δ-GaSe, ε_[1-100] = -2%, uniaxial
functional: PET-OMat-S+D3(BJ) (machine-learned potential)
frequency of the lowest Γ-point optical mode (negative values denote imaginary frequencies): 12.17 cm⁻¹

ordered Mg0.5Zn0.5RbF3 (space group No. 225)
functional: DFT-PBEsol
frequency of the lowest Γ-point optical mode (negative values denote imaginary frequencies): 105.4 cm⁻¹
mean electronic dielectric constant ε∞: 2.378
long-wavelength refractive index n∞ averaged over polarisation directions: 1.542
birefringence (ne − no): 0.000